Simulation summary

Calculations on the (110) surface of Ca3Ga4Si2 (space group C2/m) (7.8 Å film) with PBEsol yield an E_vac − EF of 4.02 eV. With PBEsol, we obtain for SrCo2N2 (space group I4/mcm) a volume of 14.7 Å^3/atom. Calculations on Al₂CoTi (112̄0) (space group No. 166) (4.1 Å film) with PBEsol yield a DOS within ~0.2 eV of EF of 1.200 states/eV per atom, a near-EF spin polarization of -13.73 % and a maximum spin magnetic moment on a single atom of 1.312 Bohr magnetons. With PET-MAD-S 1.6 (machine-learned potential), we obtain for the (100) surface of AgInSn3 (space group C2/m) (9.2 Å film) a γ_surf of 0.41 J m⁻². With PBEsol, we obtain for a thin (100)-oriented layer of ordered Mg₀.₂₅Zn₀.₇₅O (about 11 Å thick, with Cd for the outermost Zn) an ionization potential of 3.48 eV. Calculations on Pd substituting for Au in Mg2Y3Au2AgIn (space group Cm) (1 in 6) with WC yield a DOS within ~0.4 eV of EF of 0.678 states/eV per atom. With AM05, we obtain for S-site P (site 2 of 2) in a sheet of CuNiS₄ (1 in 24) a DOS within ~0.4 eV of EF of 0.380 states/eV per atom. With LDA, we obtain for Ba₂F₆Mg (space group No. 139) a calculated VBM–CBM gap of 6.74 eV. With HSE06, we obtain for a neutral Ti monovacancy (site 3 of 5) in C₄Si₂Ti₅W (space group No. 156) (48-atom cell, from the pure elements) (remark: doubtful: it includes the strain energy of another functional's geometry) an energy of formation of 5.92 eV. Calculations on Hg-site In in Ag₂HgSnTe₄ (space group No. 121) (1 in 4) with r2SCAN yield a unit-cell edge length a of 6.553 Å, a unit cell dimension c of 12.78 Å, a mean distance between the dopant and its 4 nearest neighbours of 2.857 Å and a volume change per atom of 0.558 %. With LDA, we obtain for Al₅In₃Pt₆Si (space group No. 146) a DOS within ~0.4 eV of EF of 0.201 states/eV per atom. Calculations on Sn-site In (site 1 of 3) in Sn₅Te₆ (space group No. 12) (1 in 15) with HSE06 (remark: doubtful: it includes the strain energy of another functional's geometry) yield a substitution energy of -0.39 eV. With BLYP, we obtain for the (112̄0) face of lead monoselenide (PbSe) (space group No. 194) (8.4 Å film) an E_vac − E_CBM of 3.48 eV. In the lab, PbSe (Fm-3m) shows an electron affinity of 4.2 eV. Calculations on a neutral Ge monovacancy in Ge₂Mn₂Yb (space group No. 139) (25-atom cell) with PBEsol yield a total magnetization of the cell of 22.11 Bohr magnetons and a maximum spin magnetic moment on a single atom of 2.441 Bohr magnetons. Calculations on BeSb₂Si (space group No. 122) with PBEsol yield a volume of 24.3 Å^3/atom. Calculations on Ag₄Sn (110) (space group No. 87) (9.2 Å film) with MS-PBEl yield a calculated VBM–CBM gap of 0.00 eV.